Simulation summary

crystal; space group; theory; result
SrGa2S4; Cccm; TASK; computed Eg,dir^TASK − Eg,fund^TASK 0.08 eV
Pd2SnAs; P21/c; Meep, on r2SCAN; "wire-grid polarisation extinction ratio for 365 nm light 24.9 dB; transmission of the wire grid at 365 nm 66 %"
LiC2O2; #12; rev-vdW-DF2; E_form -1.14 eV/atom
CdInSbTe; #160; an optimally tuned hybrid (PBE-based, with a spin-orbit correction); computed smallest vertical gap minus fundamental gap at the optimally tuned hybrid level 0.00 eV